{"formula": "AcIr2Zn4", "sg": "P42/mnm", "case": "(1 1 0) slab", "xc": "r²SCAN", "work function [eV]": 4.12}
{"formula": "Ga2SiSe", "sg": "I-42d", "xc": "TASK", "calculated excess of the least direct gap over the band gap in TASK [eV]": 0.30}
{"formula": "CuAlSnS4", "sg": "Imma", "xc": "HSE", "calculated least direct gap [eV]": 1.53}
{"formula": "zincospiroffite (Zn2Te3O8)", "xc": "r²SCAN+rVV10", "shear modulus [GPa]": 24, "Young's modulus [GPa]": 64}
{"formula": "ZrTiIr", "sg": "Imma", "case": "(1 1 2) slab", "xc": "r²SCAN", "surface energy [J/m²]": 2.39}
{"formula": "cubic perovskite BaThO3", "case": "(1 1 0) slab", "xc": "r²SCAN", "ionization potential [eV]": 4.36}
{"formula": "Ba2TiS4", "sg": "Pnma", "case": "no spin", "xc": "r²SCANh", "calculated band gap [eV]": 3.03}
{"formula": "InV3O9", "sg": "C2/c", "xc": "r²SCAN", "energy of formation [eV per atom]": -2.38}
{"formula": "TiNi4Ga3", "sg": "Im-3m", "xc": "r²SCAN", "volume [Å³ per atom]": 12.2}
{"formula": "CaVO2", "sg": "R-3m", "xc": "HSE", "calculated least direct gap [eV]": 3.37, "density [g/cm³]": 4.42, "energy above competing phases [meV/atom]": 12}
{"formula": "Ba3Ru2O7", "sg": "I4/mmm", "xc": "r²SCAN, with faces that a learned potential relaxed and DFT didn't", "formation energy of a 5 nm particle, from slabs that a learned potential relaxed and DFT didn't [eV per atom]": -2.075}
{"formula": "Y12Bi3AsO28", "sg": "C2/m", "xc": "r²SCANh", "energy of formation [eV per atom]": -3.04}
{"formula": "NiBi2", "sg": "C2/m", "xc": "r²SCAN+rVV10", "shear modulus [GPa]": 21, "Young's modulus [GPa]": 57}
{"formula": "MnMo7Br16Cl8", "sg": "Cm", "xc": "r²SCAN+U+rVV10", "volume [Å³ per atom]": 28.4}
{"formula": "CdInAsTe", "sg": "R3m", "case": "(01-18) surface", "xc": "r²SCAN+rVV10", "surface energy [J/m²]": 0.49}
{"formula": "perovskite CaCrO3", "xc": "HSE", "net moment [μB per atom]": 0.00}
{"formula": "MgPt2", "sg": "Fd-3m", "xc": "r²SCAN", "calculated band gap [eV]": 0.00}
{"formula": "Ga(IO3)3", "sg": "P63", "case": "(10-11) slab", "xc": "r²SCAN", "remark": "may be polar", "surface energy [J/m²]": 0.70}
{"formula": "TiGeSi", "sg": "C2/c", "case": "(1 3 0) slab", "xc": "r²SCAN", "work function [eV]": 4.20}
{"formula": "CuAl3As2Se2", "sg": "P-4m2", "case": "(0 0 1) slab", "xc": "RPBE", "adsorption energy of S by RPBE [eV]": 1.02}
{"formula": "Gd2Te5", "sg": "Cmcm", "xc": "r²SCAN+rVV10", "remark": "the magnetic order is undecided", "largest atomic moment [μB]": 7.07, "magnetisation [T]": 0.00, "size of the spin polarisation at Fermi level [%]": 0.00, "lead of parallel spins over the best other order [meV per magnetic atom]": -4}
{"formula": "FeCo5", "sg": "Cmmm", "case": "(131) surface", "xc": "RPBE", "remark": "on (131), next to Co and Fe", "barrier to splitting adsorbed N2 in RPBE [eV]": 1.60, "barrier to splitting gaseous N2 in RPBE [eV]": 1.51, "energy of N2's fragments side by side in RPBE [eV]": 0.31, "transition-state energy for splitting N2 in RPBE [eV]": 1.512}
{"formula": "Rb7Na4SrCe4F24", "sg": "Cmm2", "xc": "r²SCAN+U", "remark": "the magnetic order is undecided", "largest atomic moment [μB]": 0.98, "magnetisation [T]": 0.08, "lead of parallel spins over the best other order [meV per magnetic atom]": -1}
{"formula": "Zr2CdN", "sg": "P63/mmc", "case": "neutral N vacancy, N-rich", "xc": "r²SCAN", "defect formation energy [eV]": 4.56}